Calculated properties

PtNiCu2 [P4mm, tetragonal]; rVV10 (remark: doubtful); net magnetic moment 0.1 μB/atom
Fe2NiAs [I4/mmm], (100) surface, 7.0 Å film; GGA-PBEsol; net magnetic moment 1.3 μB/atom
HfRhSi, (100)-oriented slab, approx. thickness 13 Å, Nb instead of the outermost Hf; GGA-PBEsol; net magnetic moment 0.1 μB/atom
Sc2Ta5VRu8 [I4/mmm]; HSE06; net magnetic moment 0.2 μB/atom
K2AuCoO4 (010) surface [Amm2, orthorhombic], 11.1-Å-thick slab; HISS; net magnetic moment 0.2 μB/atom
VSe5 [Cmcm, orthorhombic], 2D slab, 1-layer; r2SCAN+SOC; net magnetic moment 0.2 μB/atom
W2Fe3Si [P63/mmc], (10-10) surface, 12.2 Å film; r²SCAN; net magnetic moment 1.3 μB/atom
FeCN2 (11-20) surface [P63/mmc, hexagonal], 4.6-Å-thick slab; HISS (remark: not the ground state); net magnetic moment 1.0 μB/atom
Cs2CuMnI2Cl4 [Fmmm]; LDA+U; net magnetic moment 0.4 μB/atom
GdPdBi [F-43m], (110) surface, 4.7 Å film; GGA-PBEsol; net magnetic moment 2.3 μB/atom
PbRuTeO6 (11-20) surface [P312, trigonal], 7.9-Å-thick slab; HLE16; net magnetic moment 0.1 μB/atom
La2RuAlO6 (11-20) surface [R-3, rhombohedral], 8.3-Å-thick slab; GGA-PBEsol; net magnetic moment 0.1 μB/atom
Fe2Pd8Ag, (100) film, about 13 Å thick (on the ordered crystal's own axes), with Ru for the outermost Fe; GGA-PBEsol; net magnetic moment 0.7 μB/atom
Fe4Ir (110) surface [I4/m, tetragonal], 13.7-Å-thick slab; TM; net magnetic moment 2.2 μB/atom
Zr6Fe7 [R-3m]; PBEsol+SOC; net magnetic moment 0.6 μB/atom
IrCo2Pt [R-3m], (11-20) surface, 6.6 Å film; HSE06; net magnetic moment 1.3 μB/atom